1. Mn3Au4 (space group I4/mmm): r²SCAN shear modulus of elasticity 34.6 GPa, elastic modulus 94.6 GPa, transverse contraction ratio 0.37, ρ 13.6 g/cc, bulk modulus (K) 118 GPa, universal anisotropy index A^U 7.2
2. Al10Si2O19 (space group Cmc2_1, #36): r²SCAN shear modulus of elasticity 85.0 GPa, elastic modulus 218 GPa, transverse contraction ratio 0.28, ρ 3.13 g/cc, bulk modulus (K) 162 GPa, universal anisotropy index A^U 0.20 [experiment: Al5SiO9.5 (alloy, mullite, Pbam): density 3.1 g/cm³ (single crystal, 298 K), bulk modulus 169.4 GPa (single crystal, 298 K, derived from single-crystal elastic constants, Brillouin spectroscopy)]
3. ZrVMn (space group Imma): r²SCAN shear modulus of elasticity 58.5 GPa, elastic modulus 148 GPa, transverse contraction ratio 0.26, ρ 6.57 g/cc, bulk modulus (K) 104 GPa, universal anisotropy index A^U 0.26
4. Ca2TaWN5 (space group Cmc2_1, #36): r²SCAN shear modulus of elasticity 48.0 GPa, elastic modulus 115 GPa, transverse contraction ratio 0.19, ρ 7.09 g/cc, bulk modulus (K) 51.1 GPa, universal anisotropy index A^U 3.9
5. PtSnS4 (space group C2/m, #12): r²SCAN+rVV10 shear modulus of elasticity 29.4 GPa, elastic modulus 72.5 GPa, transverse contraction ratio 0.23, ρ 5.84 g/cc, bulk modulus (K) 32.9 GPa, universal anisotropy index A^U 4.5
6. CaYAlO4 (space group I4mm, #107): r²SCAN shear modulus of elasticity 116 GPa, elastic modulus 287 GPa, transverse contraction ratio 0.23, ρ 4.67 g/cc, bulk modulus (K) 180 GPa, universal anisotropy index A^U 0.07
7. C26H39Cl2N2O4Y (space group C2, #5): r²SCAN+rVV10 shear modulus of elasticity 4.7 GPa, elastic modulus 12.5 GPa, transverse contraction ratio 0.33, ρ 1.52 g/cc, bulk modulus (K) 11.8 GPa, universal anisotropy index A^U 0.78
8. CaLaGe2 (space group Amm2, #38): r²SCAN shear modulus of elasticity 39.6 GPa, elastic modulus 97.4 GPa, transverse contraction ratio 0.23, ρ 5.21 g/cc, bulk modulus (K) 59.8 GPa, universal anisotropy index A^U 0.27
9. Ca2Cr2O7 (space group P-1): r²SCAN+U shear modulus of elasticity 41.0 GPa, elastic modulus 105 GPa, transverse contraction ratio 0.28, ρ 3.47 g/cc, bulk modulus (K) 75.4 GPa, universal anisotropy index A^U 1.2
10. Ti5Ge3N (space group P6_3/mcm, #193): r²SCAN shear modulus of elasticity 112 GPa, elastic modulus 272 GPa, transverse contraction ratio 0.22, ρ 6.14 g/cc, bulk modulus (K) 160 GPa, universal anisotropy index A^U 0.02
11. Ca6MgAg5 (space group P2/m): r²SCAN shear modulus of elasticity 12.6 GPa, elastic modulus 33.9 GPa, transverse contraction ratio 0.35, ρ 4.29 g/cc, bulk modulus (K) 36.5 GPa, universal anisotropy index A^U 0.08
12. Mg2PdBi2 (space group Ibam, #72): r²SCAN shear modulus of elasticity 15.6 GPa, elastic modulus 42.4 GPa, transverse contraction ratio 0.36, ρ 7.88 g/cc, bulk modulus (K) 49.8 GPa, universal anisotropy index A^U 0.31